Simulation summary

DFT (LDA) gives Rb2Cs2PI [R-3m] a wavenumber of the lowest-lying optical phonon at the Brillouin zone centre (negative if imaginary) of 28.84 cm⁻¹.

SevenNet-l3i5 (machine-learned potential) gives Ge3Sc2Se3Te3 [C2/m] a cell volume per atom of 25.6 Å3/atom.

DFT-r2SCAN gives SnGeSiTe6 [Cc] a mean radius of the first coordination shell around the tellurium site of 2.592 Å.

DFT-PBEsol predicts that ScIn2AlO6 [R3] has an enthalpy of formation of -2.47 eV/atom.

MACE-MPA-0 (machine-learned potential) gives Hf3NbO8 [P4/mmm] a K_0 of 265 GPa.

PET-OMAD-S (machine-learned potential) gives LiBe2Ge2 [P4/nmm] (remark: without LO-TO splitting) an ω_max(Γ) of 629 cm⁻¹.

PET-MAD-S 1.6 (machine-learned potential) predicts that ZrGe3Si2N8 [Pm] has a wavenumber of the lowest-lying optical phonon at the Brillouin zone centre (negative if imaginary) of 74.59 cm⁻¹.

DFT-PBE gives CaIn2Se4 [I-4] a hole effective mass m_h* harmonically averaged over directions of 1.352 m0.